{"compound": "hexagonal yttrium indium oxide", "space_group": "P63cm", "method": "r2SCAN, with faces that a learned potential relaxed and DFT didn't", "formation energy of a 5 nm particle, from slabs that a learned potential relaxed and DFT didn't [eV per atom]": -2.695}
{"compound": "orthorhombic Y2TiO5", "space_group": "Pnma", "method": "r2SCAN, with faces that a learned potential relaxed and DFT didn't", "formation energy of a 5 nm particle, from slabs that a learned potential relaxed and DFT didn't [eV per atom]": -3.606}
{"compound": "CuMnO2", "space_group": "C2/m", "method": "r2SCAN+U, with faces that a learned potential relaxed and DFT didn't", "formation energy of a 5 nm particle, from slabs that a learned potential relaxed and DFT didn't [eV per atom]": -1.418}
{"compound": "La4Y11S22", "space_group": "C2/m", "method": "r2SCAN+rVV10, with faces that a learned potential relaxed and DFT didn't", "formation energy of a 5 nm particle, from slabs that a learned potential relaxed and DFT didn't [eV per atom]": -2.299}